bcc rubidium, O(i)^{×}, supercell of 32 atoms | PBEsol | DOS within ~0.4 eV of E_F 0.824 states/eV per atom
In4Al4P4SbAs3 (Cm) | PBE (remark: doubtful: it includes the strain energy of another functional's geometry) | enthalpy of mixing ΔH_mix from the Pm end members InAlPAs and InAlPSb -1.448 meV/atom
fluorite-type nickel disilicide | revTPSS | DOS within ~0.4 eV of E_F 0.299 states/eV per atom
3R-gallium(II) selenide, As(Se) (site 2 of 2), on 1 of 14 sublattice sites | revPBE+D3(BJ) (remark: doubtful: it includes the strain energy of another functional's geometry) | substitution energy E_sub 1.43 eV
orthorhombic TiO2 (titania) (Pnma), (010) surface plane, 7.5-Å-thick slab | HSE06 | valence band maximum below the vacuum level 8.78 eV; vs expt.: TiO2 (phase not stated): ionisation energy 7.3 eV
trigonal HfSSe (P-3m1), P(S), with 12.5% phosphorus | PBEsol | calculated HOMO-LUMO gap 0.000 eV
orthorhombic Cd3SSe2 (Imm2), (100) surface plane, 4.3-Å-thick slab | PBEsol | valence band maximum below the vacuum level 5.85 eV
trigonal TiSSe (P3m1), sheet, 4 monolayers | PBE+D3(BJ) | DOS within ~0.2 eV of E_F 0.243 states/eV per atom
monoclinic SnGeTe2 (Cm), (010) surface plane, 4.3-Å-thick slab | PBEsol | average distance from each atom to its closest neighbor 2.805 Å | distance between the top and bottom atomic planes of the slab 2.252 Å | smallest interatomic separation 2.757 Å
InGaAlAs3, (11-20) film, ~8 Å thick, indexed on the ordered crystal's axes, outermost As replaced by Sb | HSE06@PBE | valence band maximum below the vacuum level 5.31 eV
monoclinic Ga2AlAs2Sb (Cm), (010) surface plane, 8.4-Å-thick slab | LDA | valence band maximum below the vacuum level 5.05 eV
cubic FeCo (Pm-3m) | LDA | net magnetic moment μ 2.15 μ_B/atom; vs expt.: saturation moment per atom 2.5 μB (ordered CsCl type, 298 K, atomically ordered, approximate value)
FeB-type titanium monosilicide | PET-OMAD-S (machine-learned potential) | ΔE_f -0.86 eV/atom; vs expt.: formation enthalpy -164.6 kJ/mol (298 K)
monoclinic HfZrS4 (C2/m) | PBE+D3(BJ) | average spacing between adjacent layers 5.731 Å
β-gallium(II) sulfide, sheet, 4 monolayers | PBE+D3(BJ) | average distance from each atom to its closest neighbor 2.341 Å | geometric thickness (center to center of the outermost atoms) 27.70 Å | average spacing between adjacent layers 7.687 Å
tetragonal LiCuZr4Sb6 (I-42m) | PET-OMAD-S (machine-learned potential) | ΔE_f -0.56 eV/atom